Simulation summary

| compound | symmetry | case | theory | result |
|---|---|---|---|---|
| Li2PtO3 | C2/m | - | r2SCANh | net magnetic moment 0.00 μB per atom |
| TaFeBi | F-43m | no spin | r2SCAN+rVV10 | shear modulus 74 GPa; Young's modulus 195 GPa |
| ZrRa₂O₄ | I4/mmm | - | HSE06 hybrid DFT | volume 17.7 Å³ per atom |
| Y₆Se₁₁ | Pm | - | HSE06 hybrid DFT | calculated band gap 0.69 eV |
| Ni₂MgO₄ | Imma | - | r2SCAN+U | net magnetic moment 0.00 μB per atom |
| Sr2CO4 | Pnma | - | GW (G0W0@r2SCAN) | calculated band gap 8.41 eV |
| CaV2O5 | Pmmn | - | r2SCAN+rVV10 | calculated least direct gap 1.16 eV |
| AlPt₂Mg | Fm-3m | - | r2SCAN meta-GGA | formation energy -0.97 eV per atom |